{"formula": "Ti2Fe5Li5O12", "sg": "C2", "xc": "r2SCAN+U", "mean Bader basin volume (Li) [Å³]": 3.0, "mean Bader basin volume (Fe) [Å³]": 8.8, "mean Bader basin volume (Ti) [Å³]": 6.7, "mean Bader basin volume (O) [Å³]": 12.8}
{"formula": "silver aluminium oxide", "sg": "R3m", "xc": "DFT-r2SCAN", "mean Bader basin volume (Ag) [Å³]": 15.8, "mean Bader basin volume (Al) [Å³]": 3.2, "mean Bader basin volume (O) [Å³]": 11.9}
{"formula": "C12H8CdN4O2", "sg": "P21/c", "xc": "r2SCAN+rVV10", "mean Bader basin volume (Cd) [Å³]": 15.0, "mean Bader basin volume (C) [Å³]": 9.9, "mean Bader basin volume (O) [Å³]": 16.5, "mean Bader basin volume (N) [Å³]": 13.2, "mean Bader basin volume (H) [Å³]": 6.7}
{"formula": "Tl8TeI3Cl3", "sg": "R-3m", "xc": "r2SCAN+rVV10", "mean Bader basin volume (Tl) [Å³]": 35.0, "mean Bader basin volume (Te) [Å³]": 45.9, "mean Bader basin volume (I) [Å³]": 48.2, "mean Bader basin volume (Cl) [Å³]": 31.1}
{"formula": "Np3InK4Se8", "sg": "R-3m", "xc": "r2SCAN+rVV10", "mean Bader basin volume (K) [Å³]": 21.5, "mean Bader basin volume (In) [Å³]": 18.3, "mean Bader basin volume (Np) [Å³]": 22.2, "mean Bader basin volume (Se) [Å³]": 37.9}
{"formula": "GaNiCoZr", "sg": "F-43m", "xc": "DFT-r2SCAN", "mean Bader basin volume (Zr) [Å³]": 12.9, "mean Bader basin volume (Co) [Å³]": 14.2, "mean Bader basin volume (Ni) [Å³]": 14.6, "mean Bader basin volume (Ga) [Å³]": 14.7}
{"formula": "Cu2F5", "sg": "P-1", "xc": "DFT-r2SCAN", "mean Bader basin volume (Cu) [Å³]": 8.4, "mean Bader basin volume (F) [Å³]": 13.0}
{"formula": "C11H13ClN2O2", "sg": "P21", "xc": "r2SCAN+rVV10", "mean Bader basin volume (C) [Å³]": 9.5, "mean Bader basin volume (H) [Å³]": 4.9, "mean Bader basin volume (O) [Å³]": 18.6, "mean Bader basin volume (N) [Å³]": 13.4, "mean Bader basin volume (Cl) [Å³]": 36.1}
{"formula": "SrZnP14", "sg": "Pnma", "xc": "DFT-r2SCAN", "mean Bader basin volume (Sr) [Å³]": 19.9, "mean Bader basin volume (Zn) [Å³]": 15.2, "mean Bader basin volume (P) [Å³]": 21.3}
{"formula": "Rh3NiLa4", "sg": "Pmm2", "xc": "DFT-r2SCAN", "mean Bader basin volume (La) [Å³]": 22.7, "mean Bader basin volume (Ni) [Å³]": 21.1, "mean Bader basin volume (Rh) [Å³]": 25.3}
{"formula": "VLaON2", "sg": "P1", "xc": "DFT-r2SCAN", "mean Bader basin volume (La) [Å³]": 17.4, "mean Bader basin volume (V) [Å³]": 6.8, "mean Bader basin volume (O) [Å³]": 11.6, "mean Bader basin volume (N) [Å³]": 12.3}
{"formula": "WMnYNaO6", "sg": "P21", "xc": "r2SCAN+U", "mean Bader basin volume (Na) [Å³]": 8.2, "mean Bader basin volume (Y) [Å³]": 11.9, "mean Bader basin volume (Mn) [Å³]": 9.7, "mean Bader basin volume (W) [Å³]": 8.7, "mean Bader basin volume (O) [Å³]": 13.4}